Computed values

With PBEsol, we obtain for In4ZnP4S(11-20) surface in #160 (4.1 Å thin film) an E_vac − E_VBM of 5.4 eV.